YRh2B2C (space group I4/mmm) was studied in r2SCAN+SOC, where its density of states within about 0.2 eV of the Fermi level equals 0.319 states/eV per atom.
The (010) facet of SrAgCrTe3 (space group P2_1/m) (8.4 Å slab) was studied in r2SCAN+rVV10, where its largest spin moment on one atom equals 3.403 μB.